Simulation summary

With HSEsol, we obtain for a (001) slab of Ti₂MoGe₂Si₄ (space group C222, No. 21) (6.5 Å slab) a work function of 3.82 eV.